Simulation summary

Nb9Pd25Ge2 (C2), far pair by PET-OMAD-S (machine-learned potential) → energy change ΔE on forming the pair from isolated defects 0.488 eV
Ni1 Pd1 Sn4 (No. 123) by HISS → density of states within about 0.2 eV of the Fermi energy 0.318 states/eV per atom